Simulation summary

With SevenNet-l3i5 (machine-learned potential), we obtain for Ni12ZrHfSb2 (space group I4/mmm, no. 139) a bulk modulus of 193 GPa. Calculations on Sn2Se3 (tin sesquiselenide) (space group Pnma, no. 62) with r2SCAN meta-GGA yield a theoretical smallest direct gap of 0.697 eV. Calculations on GaAuS2 (space group Ibam, no. 72) with rev-vdW-DF2 yield a volume of 21.7 Å³/atom. With HSE12, we obtain for Pt substituting for Ni in Ti2Ni2Zn3 (space group R-3m) (1 in 8) a density of states within about 0.4 eV of the Fermi level of 0.313 states/eV per atom. Calculations on the Hg2CdSe2Te(100) surface (space group Cmc21, no. 36) (13.2 Å thick) with DFT-LDA yield an ionization energy of 5.41 eV. With HISS+SOC, we obtain for a (010) surface slab of Pd4InSb3 (thickness ≈ 11 Å, indices referred to the ordered cell, P substituted for the outermost Sb) a theoretical band gap of 0.00 eV. With r2SCAN+SOC, we obtain for the TaWVC3(11-20) surface (space group P3m1, no. 156) (9.2 Å thick) a density of states within about 0.2 eV of the Fermi level of 0.384 states/eV per atom. With HSE06 hybrid DFT, we obtain for the point defect Ga_Ge in chalcopyrite zinc germanium arsenide (1 of 10 replaced) (remark: doubtful: it includes the strain energy of another functional's geometry) a substitution energy of 0.10 eV. With DSH, we obtain for the neutral point defect V_Br (site 1 of 2) in InSr2NaBr6 (space group R3, no. 146) (supercell of 30 atoms) a theoretical widest gap near the Fermi level of 2.568 eV, a theoretical gap between filled and empty levels of 2.252 eV, a net spin moment of the cell of 1 μB and a largest spin moment on one atom of 0.174 μB. Calculations on the In5As2Sb3(010) surface (space group Imm2, no. 44) (11.2 Å thick) with HSE06 hybrid DFT (remark: doubtful: it includes the strain energy of another functional's geometry) yield a surface energy of 0.41 J/m2. With HSEsol, we obtain for the (001) surface of MgRhIn2 (space group Cmcm) (8.4 Å film) a density of states within about 0.2 eV of the Fermi level of 0.366 states/eV per atom. With HSE06 hybrid DFT, we obtain for the point defect As_Ge in PdBaGeSi2 (space group I4mm, no. 107) (1 of 5 replaced) (remark: doubtful: it includes the strain energy of another functional's geometry) a substitution energy of -0.40 eV. Calculations on CoCr3 (space group Immm, no. 71) with r2SCAN meta-GGA (remark: doubtful) yield a volume of 11.2 Å³/atom. With Stillinger-Weber (force field), we obtain for Zn2HgTe3 (space group P3m1, no. 156) a bulk modulus of 49 GPa. With r2SCAN meta-GGA, we obtain for the Sn2Cu2La3(100) surface (space group Immm, no. 71) (6.6 Å thick) a density of states within about 0.2 eV of the Fermi level of 0.926 states/eV per atom and a largest spin moment on one atom of 0.382 μB. With HISS+SOC, we obtain for the HgCs2ClBr3(100) surface (space group Immm, no. 71) (8.2 Å thick) an ionization energy of 5.97 eV. Calculations on Cl substituting for S in GaPSSe3 (space group P1) (1 in 6) with HSE06 hybrid DFT yield a substitution energy of 0.23 eV. Calculations on AlZr5HfAs2 (space group Amm2, no. 38) with HISS yield a density of states within about 0.4 eV of the Fermi level of 0.259 states/eV per atom and an energy of mixing from Zr6AlAs2 and Hf6AlAs2 in the P-62m structure of 14.86 meV/atom. With MACE-MPA-0 (machine-learned potential), we obtain for Fe4ZrHf3 (space group P4/mmm, no. 123) a volume of 15.5 Å³/atom. Calculations on GaPt9Mg2 (space group P4/mmm, no. 123) with WC yield a density of states within about 0.4 eV of the Fermi level of 0.731 states/eV per atom. Calculations on the point defect Be_Sn in Ca2SnO4 (calcium orthostannate) (space group Pbam, no. 55) (1 of 4 replaced) with DFT (PBEsol) yield a net spin moment of the cell of 2 μB and a largest spin moment on one atom of 0.449 μB. Calculations on the neutral point defect V_C (site 1 of 4) in TiHf6C7 (space group R-3m, no. 166) (supercell of 42 atoms) with r2SCAN meta-GGA yield a mean outward shift of the defect site's first shell of neighbours of 0.139 Å and a largest shift of a host atom of 0.180 Å. Calculations on Cs2IBr3F2 (space group I4mm) with PET-MAD-S 1.6 (machine-learned potential) yield a bulk modulus of 15 GPa. Calculations on a (110) film of CuAu5Sn4 (about 12 Å thick, with In for the outermost Sn) with r2SCAN meta-GGA yield a work function of 4.39 eV.